First-principles data

Crystal	Symmetry	Method	Theoretical electronic band gap [eV]
Cs2TiS4	C2221	HSE06	2.04